TmCd3 [Cmcm]
functional: r2SCAN meta-GGA
formation enthalpy: -0.29 eV/atom

CoC4N3 [R-3c]
functional: r2SCAN+rVV10
formation enthalpy: 0.56 eV/atom